First-principles data

Crystal, Symmetry, Method, Remark, Volume [Å3/atom]
Ta2RuAl3 intermetallic, P6_3/mmc, MACE-MPA-0 (machine-learned potential), -, 15.5
ordered Sn0.6Si0.4, R3m, r²SCAN, -, 28.7
AgZnGaS3, P1, r²SCAN, -, 20.8
zirconium niobium iron phosphide ZrNbFe2P2, Pmn2_1, r²SCAN, -, 13.2
Sc2PdZn6 intermetallic, C2/m, SevenNet-0 (machine-learned potential), doubtful: it relaxed to a cell whose proportions differ from the given one's by over 8%, 17.0
ordered In0.5Ga0.5Ag3, P4/mmm, r²SCAN, -, 17.7
Au4Cu2Li2Zn intermetallic, C2/m, r2SCAN+SOC, -, 14.7
MgScZr, P4/nmm, r²SCAN, -, 23.4